{"formula": "Sc5Ir4Au", "sg": "P4/mmm", "xc": "DFT (r2SCAN)", "lightness (L*)": 77, "CIELAB a* (+ red, − green)": 5, "b*": 23, "chroma in the CIE L*a*b* colour space": 23}